DFT results

CuScSSe (space group P3m1, trigonal) was studied in DFT-r2SCAN, where its E_form equals -1.39 eV/atom.

ZnSrSi₃ (space group I4mm, tetragonal) was studied in rev-vdW-DF2, where its E_form equals -0.19 eV/atom.